Calculated properties

CCHCHCHCHC adsorbed on Al/Ru-terminated RuAl(110) | RPBE//rev-vdW-DF2 (remark: the same calculation in rev-vdW-DF2 missed its lab check) | formation energy relative to CH4(g) and H2(g): 7.81 eV
SiH3SiH2SiH2 adsorbed on Si-terminated Mo3Si(110) precovered with 3.7 PF3 per nm², 1.35 nm² cell | rev-vdW-DF2 (remark: this method missed its lab check on clean surfaces) | formation energy relative to SiH4(g) and H2(g): -1.33 eV
Zr(N(CH3)2)3 adsorbed on Al-terminated D023-ZrAl3(110) | RPBE//rev-vdW-DF2 (remark: the same calculation in rev-vdW-DF2 missed its lab check) | E_form using solid Zr and CH4, NH3 and H2 gases as references: 4.87 eV
OH adsorbed on Al/Co-terminated CoAl(110) precovered with 13.2 O per nm², 0.91 nm² cell | rev-vdW-DF2 (remark: this method missed its lab check on clean surfaces; the surface itself rearranges; the layer rearranges into a higher form than its reference, and a lower one may exist; an adsorbed state may be short-lived; may include a further rebuilding of the surface) | formation energy relative to H2O(g) and H2(g): -1.74 eV | change in adsorption energy relative to the clean surface (positive = weaker binding): -0.87 eV
an O vacancy near the interface of Hf0.5Zr0.5O2/SiO2 on Si(001), 0.6 Å into the amorphous SiO2 from interface 2, the first interface of SiO2 with Hf0.5Zr0.5O2, at a site bonded to 2 Si, Fermi level at the VBM of Si, against O2 molecules | HSE06 (remark: one site in one model; not checked against measurements) | ΔHf (q = 0): 5.18 eV
NH2NH on CH3-precovered Ru(0001) (5.9 CH3/nm²), slab area 1.02 × 10⁻¹⁴ cm² per cell | r2SCAN+rVV10//rev-vdW-DF2 (remark: the same calculation in rev-vdW-DF2 missed its lab check on clean surfaces) | formation energy relative to NH3(g) and H2(g): 0.70 eV | change in adsorption energy relative to the clean surface (positive = weaker binding): 0.65 eV
a Ga vacancy near the interface of Al2O3 on As-terminated In0.5Ga0.5As(001), 2.4 Å into the In0.5Ga0.5As from interface 2, the lower As-terminated (001) face of In0.5Ga0.5As against Al2O3, at a site bonded to 4 As, Fermi level at the VBM of In0.5Ga0.5As, against α-Ga | HISS (remark: one site in one model; the defect moves or rebonds away from this site; not converged with the cell's size; a hybrid's energy for a metal is a doubtful reference; not checked against measurements) | ΔHf (q = +3): 1.09 eV | ΔHf (q = +2): 1.84 eV | ΔHf (q = -1): 3.47 eV
Al(CH3)2 adsorbed on Al-terminated γ-TiAl(110) precovered with 10.2 CH3 per nm², slab area 1.37 × 10⁻¹⁴ cm² per cell | r2SCAN+rVV10//rev-vdW-DF2 (remark: the same calculation in rev-vdW-DF2 missed its lab check on clean surfaces; the surface itself rearranges; a bond is so stretched that an adsorbate may be little more than its pieces; the layer rearranges into a higher form than its reference, and a lower one may exist; an adsorbed state may be short-lived; the layer has a lower arrangement that the search missed; may include a further rebuilding of the surface; the slab's lower magnetic state isn't used) | formation energy referenced to solid Al and gas-phase CH4 and H2: 1.76 eV | change in adsorption energy relative to the clean surface (positive = weaker binding): 1.18 eV
an O vacancy in amorphous Al-Sn-Zn oxide (Al:Sn:Zn = 1:2:4), mean over sites, Fermi level at the conduction band minimum, against ½O2 | r2SCAN (remark: a learned potential made the glass; not checked against measurements) | charged-state formation energy (q = +2): 3.61 eV | charged-state formation energy (q = 0): 3.48 eV
CHCHCCHC adsorbed on Ir(100) | rev-vdW-DF2 (remark: this method missed its lab check) | formation energy relative to CH4(g) and H2(g): 4.09 eV
adsorbed CH3CH(CH2)NCHCH on Ni–Si-terminated NiSi(010) (lattice constants ordered b < a < c) | r2SCAN+rVV10//rev-vdW-DF2 (remark: the same calculation in rev-vdW-DF2 missed its lab check) | energy of formation from CH4(g), NH3(g) and H2(g): 3.33 eV
CH3N(CH3)CH2CHN(CH3)CH3(ads) on CoSi2(110) with Co/Si termination | RPBE//rev-vdW-DF2 (remark: the same calculation in rev-vdW-DF2 missed its lab check) | energy of formation from CH4(g), NH3(g) and H2(g): 7.42 eV
AlI2(ads) on Ni2Al3(10-11) with Al termination | optB88-vdW//rev-vdW-DF2 (remark: the same calculation in rev-vdW-DF2 missed its lab check; some starts fell apart, so it may be short-lived) | formation energy referenced to solid Al and gas-phase HI and H2: -3.76 eV
fluorine interstitial near the heterointerface of an amorphous SiO2 film on amorphous InGaZnO4, 1.7 Å into the amorphous InGaZnO4 from interface 2, bonded to 1 Ga + 1 Zn at charge +1, bonded to 1 In + 1 Zn at charge -1, Fermi level at the VBM of amorphous InGaZnO4, against F2 molecules | r2SCAN (remark: one site in one model; its depth differs with its charge; not checked against measurements) | ΔHf (q = -1): -1.31 eV
CHC adsorbed on Al/Ir-terminated IrAl(110) precovered with 15.6 Al per nm², 1.02 nm² cell | RPBE//rev-vdW-DF2 (remark: the same calculation in rev-vdW-DF2 missed its lab check on clean surfaces) | formation energy relative to CH4(g) and H2(g): 4.15 eV | change in adsorption energy relative to the clean surface (positive = weaker binding): 0.61 eV
interstitial H in amorphous In-Sc oxide (In:Sc = 5:1), mean over sites, Fermi level at the conduction band minimum, against ½H2 | HSE06 (relaxed in HSE06) (remark: a learned potential made the glass; not checked against measurements) | charged-state formation energy (q = +1): -0.81 eV | DFE in charge state -1 (hydride only in charge state -1): 1.13 eV